dissociative attachment process e + NbCl2 → Cl⁻ + NbCl in the gas phase by CCSD(T)//ωB97X-D3(BJ) (remark: not checked against measurements) -> thermochemical threshold at 0 K 1.60 eV